Calculations on trigonal CrCdKBr6 in P312 ((0001) plane strained biaxially by +1%) with HSE06 yield an atomic volume of 33.9 Å3/atom. Calculations on ZrTiSe2H2Br2 in R3m (-0.75% biaxial strain in the (0001) plane) with rev-vdW-DF2 yield an atomic volume of 17.7 Å3/atom.